Computed values

Compound, Symmetry, Functional, Result
CuAlP₂Se₆, R3, r2SCAN+rVV10, energy offset between the first and second valence bands 0.00 eV
Ti₆MoIr₅, Cmmm, r²SCAN, ρ × λ (worst axis) 17.4 ×10⁻¹⁶ Ω m²